Computed values

Calculations on C at the Σ5 symmetric tilt grain boundary on the (310) plane with [001] tilt axis in fcc Ir (solute on the Ir site 1.0 Å away from the interface plane, boundary area of 0.94 nm² per solute atom) with DFT-r2SCAN (remark: this method missed its lab check; the solute relaxes over 1 Å off that site) yield an E_seg vs. interstitial solute in bulk Ir (E_seg < 0: segregation favored) of -0.70 eV.